Simulation summary

RPBE//r2SCAN+rVV10 gives the reaction O-SiMe3* + H2O → O-H* + SiMe3(OH) (inhibitor's displacement; following O-H* + SiMe3(NMe2) → O-SiMe3* + HNMe2; the grafted Si is bonded to one O of the surface) on α-cristobalite SiO$_{2}$(101) with single silanols (one OH per surface Si) at 4.9 per nm² (1.63 nm² slab cell) (remark: not checked against measurements) an E$_{ads}$ before reaction (negative = bound) of -0.34 eV, a reaction energy ΔE, separated reactants → separated products of 0.04 eV, a product-complex energy relative to the separated reactants (products adsorbed, not yet desorbed) of -0.29 eV and an E$_{des}$ of the gaseous product of 0.33 eV.
LAK on r2SCAN geometries predicts that an O atom (bonded to 1 In, 1 Ga and 2 Zn; 2.78 Å from the defect) at an O vacancy holding one H (charge -1; as H on metal; the missing O was bonded to 2 In and 2 Zn; nearest metals Zn at 1.6 Å, Zn at 2.2 Å, In at 2.3 Å, In at 2.6 Å and Zn at 3.1 Å) in amorphous InGaZnO4 (remark: such values missed their lab check; a learned potential made the glass; it may ionize in a larger cell; metals trap two of the electrons, and in HSE06 such forms are almost never as stable as charge +1; includes a lasting rearrangement of the glass; the sign means little, as η is near 1) has a ¹⁷O C_Q of -2.63 MHz.